formula & space group & system & functional & remark & result \\
\hline
amorphous In-Ga-Zn oxide (In:Ga:Zn = 5:1:6) & - & O atom (of a hydroxyl; neighbours Zn at 2.01 Å (which has 4 O), Zn at 2.08 Å (4 O), Zn at 2.14 Å (5 O); H at 0.974 Å; 0.97 Å from the defect) at interstitial H (charge +1; as a hydroxyl; nearest metals Zn at 2.5 Å, Zn at 2.5 Å, Zn at 2.5 Å, Zn at 2.6 Å and Zn at 2.8 Å) & LAK with a full core hole on r²SCAN geometries & such values missed their lab check; a learned potential made the glass; includes a lasting rearrangement of the glass & O K-edge absorption onset shift relative to the same atom without the defect 1.80 eV; defect-induced shift of the same atom's O K-edge absorption centroid 0.92 eV \\
Ge dangling bond with three Ge back-bonds in the near-interface region of Ge(001) covered by GeO2 & - & 1.5 Å into the Ge from interface 2, total charge 0, reaction: Ge-H + HF → Ge-F + H2 & HISS + transition-state theory with a kT/h prefactor & one path at one site in one model; the reactants have a lower arrangement; not checked against measurements & log10 of the ZPE-corrected forward rate constant in s⁻¹ at 125 °C -10.2; log10 of the ZPE-corrected forward rate constant in s⁻¹ at 400 °C -0.5 \\
WS2 & - & recoiling S atom, 2H polytype, bonded to 3 W, 150-atom cell at 0 K, at r2SCAN+rVV10's lattice, kicked along [0.8 -1 0.2 -0.14], 60° from pointing at a bonded neighbour, on a line that passes 1.4 Å from the S atom 2.8 Å ahead & r²SCAN molecular dynamics & not checked against measurements & E_stored (relaxed defects, E_PKA = 14.3 eV) 6.51 eV \\
interstitial H near the interface of SiO2 on 4H-SiC(1-100) & - & 1.7 Å into the amorphous SiO2 from interface 1, bonded to 1 O at charge +1, bonded to 1 O at charge -1 & HISS & one site in one model; its rebonding leaves an atom further out short of a bond; involves a charge that breaks a bond of the interface's own; the H stays a proton, with its electrons on the stack's own atoms; the same calculation in HSE06 missed its lab check & effective correlation energy U for defect charge q = 0 1.21 eV \\
bare Pd(111) & - & N atom (bonded to 2 C, and to Pd of the surface) of intact adsorbed pyridine, coverage 0.95 per nm² & RPBE ΔSCF on r²SCAN+rVV10 geometries & its lab check passed, but had no case like this & N 1s BE (vs. EF, one-point calibration to experiment) 397.86 eV \\
o-Hf0.5Zr0.5O2(100) on a-SiO2 & - & Si atom (bonded to 4 O at 1.58 to 1.64 Å; 3.9 Å from the defect's centre; 0.5 Å into the amorphous SiO2 from the interface) at interstitial H (charge +1; 1.0 Å into the amorphous SiO2 from the interface) in a stack & HSE & one small model of the interface; the alloy is an ordered stand-in & ground-state IAO charge of Si 1.76 e \\
cubic diamond (carbon) & - & magnesium-boron pair (MgC–BC), charge 0, spin 1/2, about Cs symmetry, nucleus: C with 3 C at 1.48 to 1.50 Å and 1 Mg at 1.92 Å, with the most spin & PBEsol on HSE06 geometries & - & ¹³C Fermi contact term a 47.6 MHz; b(¹³C) (where A∥ = a + 2b) 43.1 MHz; integrated spin magnetization in the atom's Voronoi volume 0.356 electrons \\
gaseous ZnCl(OEt) & - & name: chloro(ethoxo)zinc & binary-encounter-Bethe (BEB) theory on Hartree-Fock orbitals with an ωB97M-V threshold & this method missed its lab check & maximum total EI cross section 12.2 Å² \\
non-crystalline In-Ga oxide of metal composition In:Ga = 2:1 & - & 13 O atoms (those within 4 Å of the defect) at interstitial H (charge -1; as H on metal; nearest metals In at 1.8 Å, In at 2.0 Å, In at 2.1 Å, Ga at 3.2 Å and In at 3.5 Å) & r²SCAN & not checked against measurements; a learned potential made the glass; usually not the lowest form at this charge; without the cell's charged background, about 0.2 eV higher per unit of positive charge & initial-state ⟨EB(defect) − EB(no defect)⟩ for the O 1s level of the same atoms 0.01 eV \\
reaction Ti(CH3CH(CH3)O)4* → Ti(CH3CH(CH3)O)3* + CH3CH(CH3)O* on Si-terminated C54-TiSi2(111) precovered with 2.8 CH3CH(CH3)O per nm² & - & 1.82 nm² cell & harmonic transition-state theory on optB88-vdW//rev-vdW-DF2 & the same calculation in rev-vdW-DF2 missed its lab check on clean surfaces' barriers; the surface itself rearranges; the search may have missed a lower arrangement of the layer; may be too fast, as any rise to the separated fragments isn't counted & decadic logarithm of the forward rate coefficient in s⁻¹ at 200 °C -5.1; decadic logarithm of the forward rate coefficient in s⁻¹ at 300 °C -2.5; decadic logarithm of the forward rate coefficient in s⁻¹ at 400 °C -0.7; log10 of the unblocked reaction probability per gas-surface encounter at 300 °C (no blocking by the layer) -10.2 \\
Al(C2H5)Cl2 + Zn(C2H5)2 → Al(C2H5)2Cl + Zn(C2H5)Cl (gas-phase ligand exchange) & - & - & collision-limit rate theory on ωB97M-V//ωB97X-D3(BJ) & not checked against measurements; no saddle was found, and the real rate may be far lower & log10 of the upper-bound bimolecular rate constant in cm³/(molecule·s) at 100 °C (high-pressure limit) -9.7; log10 of the upper-bound bimolecular rate constant in cm³/(molecule·s) at 200 °C (high-pressure limit) -9.8; log10 of the upper-bound bimolecular rate constant in cm³/(molecule·s) at 300 °C (high-pressure limit) -9.8; log10 of the upper-bound bimolecular rate constant in cm³/(molecule·s) at 400 °C (high-pressure limit) -9.8 \\
indium(III) phosphide & F-43m & ordered alloy formed by replacing 1 out of every 8 In atoms with Sn, neutral In7SnP8 cell of symmetry F-43m, in tension along [111], other stresses relaxed & GGA-PBEsol & - & σ_true (tension, ε = 15%) 10.8 GPa; σ_true (tension, ε = 17.5%) 11.4 GPa; σ_true (tension, ε = 18.4%) 11.4 GPa; σ_true (tension, ε = 20%) 11.3 GPa; σ_true (tension, ε = 22.5%) 9.66 GPa \\
Au/Ni(111) (single adatom, 1.5% biaxial tensile strain) & - & - & RPBE & the same calculation in r2SCAN+rVV10 missed its lab check on metal adatoms & Eb of the adatom relative to the free atom (negative = bound) -2.576 eV \\
PdSi & Pnma & MnP-type structure, axes b < a < c, in tension along [010], other stresses relaxed & r²SCAN & past the first instability in r2SCAN & smallest silicon–silicon separation at maximum stress between atoms that were neighbours at zero strain 3.04 Å; max. Si-Si interatomic distance at max. stress (zero-strain neighbor list) 3.04 Å; minimum Pd–Si distance at maximum stress among atoms that are neighbors in the unstrained crystal 2.45 Å; max. Pd-Si interatomic distance at max. stress (zero-strain neighbor list) 2.76 Å; smallest palladium–palladium separation at maximum stress between atoms that were neighbours at zero strain 2.77 Å; max. Pd-Pd interatomic distance at max. stress (zero-strain neighbor list) 2.94 Å \\
a-InGaZnO (In:Ga:Zn = 2:3:1) & - & O atom (bonded to 1 In and 2 Ga; 2.57 Å from the defect) at interstitial H (charge -1; as H on metal; nearest metals In at 1.9 Å, In at 2.0 Å, Ga at 2.7 Å, In at 3.1 Å and Zn at 3.2 Å) & r²SCAN & such values missed their lab check; a learned potential made the glass; usually not the lowest form at this charge; includes a lasting rearrangement of the glass & ¹⁷O NMR quadrupolar coupling parameter C_Q 5.28 MHz; electric-field-gradient (EFG) asymmetry η 0.63 \\
an extra Rh atom in amorphous Sc2O3 & - & charge +2, Fermi level at mid-gap, mean over cells' lowest sites & r²SCAN & not checked against measurements; a learned potential made the glass & heat of solution relative to bulk Rh 2.28 eV; solution energy relative to a free Rh atom -3.13 eV \\
O_i defect in amorphous Ga-Zn oxide, cation ratio Ga:Zn = 1:5 & - & charge -1, with O bonded to Ga at 1.88 Å, Ga at 2.01 Å, Zn at 2.02 Å, Zn at 2.07 Å & r²SCAN & a learned potential made the glass & atoms-in-molecules (AIM) charge on that oxygen atom -1.30 e \\
fluorinated monoclinic HfO2(001), with 7.6 bridging F per nm² & - & O atom (in C2H5O; bonded to C, and to Hf of the surface) of reacted Si(OEt)4 (split into C6H15O3Si (on Hf and O) and C2H5O (on Hf)), coverage 0.95 per nm² & r²SCAN on r²SCAN+rVV10 geometries & one of several forms of this termination; the surface is metastable, as it has a lower form; other products may be lower & atoms-in-molecules (AIM) charge on O in the ground state -1.19 e; Bader charge of O with the core hole (hole charge included) -0.70 e; extra electrons in the adsorbate's Bader volumes with the core hole relative to the ground state (overestimate of charge transfer) 0.28 \\
baddeleyite (zirconium oxide) & - & germanium-germanium pair (GeZr–GeZr), charge +1, spin 1/2, about Ci symmetry, nucleus: Zr with 7 O at 2.03 to 2.44 Å, 3.92 Å from the atom with the most spin, mean of 2 alike & DD-PBE0 on HSE06 geometries & - & quadrupole interaction constant eQV_zz/h for zirconium-91 -38.9 MHz; integrated spin magnetization in the atom's Voronoi volume 0.000 electrons \\
Cl_O in amorphous In-Zn oxide (In:Zn = 5:1) & - & - & HSE & a learned potential made the glass; not checked against measurements; a lower hop is often missed; one hop doesn't show how mobile it is & σ(Em,min) over sites, Cl single hop, q = +1 0.72 eV \\
zinc-blende gallium(III) phosphide & F-43m & titanium-for-gallium substitution (TiGa), charge 0, spin 1/2, about D2 symmetry, nucleus: Ga with 4 P at 2.36 to 2.37 Å, 3.88 Å from the atom with the most spin, mean of 4 alike & DD-PBE0 on HSE06 geometries & - & integrated spin magnetization in the atom's Voronoi volume -0.001 electrons \\
hydroxylated wurtzite-phase ZnO(10-10) carrying 3.0 terminal and 3.0 bridging OH with 3.0 co-adsorbed H2O per nm² & - & adsorbed product of the step O-H* + GaMe3 → O-GaMe2* + CH4, coverage 0.75 per nm² & r²SCAN on r²SCAN+rVV10 geometries & the product may have lower forms & vacuum level with the adsorbate relative to that of the adsorbate-free surface 0.06 eV \\
non-crystalline In-Ga oxide of metal composition In:Ga = 1:2 & - & O atom (neighbours Ga at 1.84 Å (which has 4 O), Ga at 1.89 Å (4 O), In at 2.35 Å (6 O), In at 2.54 Å (3 O); 3.66 Å from the defect) at an O vacancy holding one H (charge -1; as H on metal; the missing O was bonded to 1 In and 3 Ga; nearest metals Ga at 1.7 Å, Ga at 1.9 Å, Ga at 2.2 Å, In at 2.5 Å and Ga at 3.4 Å) & r²SCAN & not checked against measurements; a learned potential made the glass; it may ionize in a larger cell; metals trap two of the electrons, and in HSE06 such forms are almost never as stable as charge +1; without the cell's charged background, about 0.2 eV higher per unit of positive charge; with the core hole its sign may differ & initial-state ΔBE(O 1s) vs. the O mean in the defect-free film 0.17 eV; initial-state O 1s core-level binding energy shift relative to the same atom in the defect-free structure -0.68 eV \\
N vacancy near the interface of SiO2 on Si3N4 (model 2) & - & 0.0 Å into the amorphous Si3N4 from interface 1 & HISS & one site in one model; the same calculation in HSE06 missed its lab check & thermodynamic charge-state transition energy (0/-1) measured from the valence band top of amorphous Si3N4 3.41 eV \\